An O atom (bonded to 2 In and 1 Ga; 3.38 Å from the defect) at interstitial H (charge -1; as H on metal; nearest metals In at 1.9 Å, In at 1.9 Å, Ga at 2.8 Å, Ga at 2.8 Å and Zn at 3.2 Å) in InGaZnO4 in the amorphous phase was studied in DFT (r2SCAN) (remark: not checked against measurements; a learned potential made the glass; usually not the lowest form at this charge; includes a lasting rearrangement of the glass; without the cell's charged background, about 0.2 eV higher per unit of positive charge; with the core hole its sign may differ), where its O 1s binding energy shift without final-state effects, relative to the O average in the defect-free film equals 0.25 eV and its defect-induced initial-state shift in the O 1s binding energy of the same atom equals -0.17 eV.